Q: What does one-shot HSE06 on r2SCAN+rVV10 orbitals and geometries give for a freestanding (1̄11)-oriented monoclinic Hf₀.₅Zr₀.₅O₂ (P21/c) thin film with a thickness of 6 cation layers (Hf/Zr alternating planes, non-passivated, 2 Sc_Hf and 1 V_O in each 44 Å² cell, dopants placed in the second cation layer) (remark: the same calculation in r2SCAN+rVV10 missed its lab check; includes a move of the O vacancy to the surface)?
A: The segregation energy from the film's middle (negative if favorable) is -0.283 eV per Sc.

Q: What does one-shot HSE06 on r2SCAN+rVV10 orbitals and geometries give for a substrate-free TiO₂ film (tetragonal rutile, P42/mnm) with (110) orientation and 6 layers of cations (2x1 cell, bare film, Sc-doped at 2 Ti sites with 1 O vacancy, cell area 38 Å², dopants in the 2nd cation layer) (remark: the same calculation in r2SCAN+rVV10 missed its lab check)?
A: The segregation energy from the film's middle (negative if favorable) is -0.228 eV per Sc.